B3LYP-D4/C-PCM predicts that the first transition state for Al–O bond cleavage in AlCl2(H2O)-OAl(OH)2(H2O) (Al2O3 cluster model) by HCl in water (3 further explicit waters, etchant at 1 mol/L, its parts already together, a path on which the metal first binds the new group; at this point: Al-Cl forms and H transfer) has a d(Al–O) for the bond to the leaving group of 1.830 Å, a magnitude of the imaginary frequency ν‡ of 515 cm^-1, an aluminum–chlorine separation along the forming bond of 2.446 Å and a bond angle between the attacking and departing groups of 85 °.